First-principles data

With r2SCAN, we obtain for hexagonal Sc2Zn3Ge3 [P6_3mc, hexagonal] (NM calculation) a volumetric mass density of 5.74 g/cm³, a cohesive energy of the solid of 3.48 eV per atom and an electronic DOS g(EF) of 0.188 per eV per atom.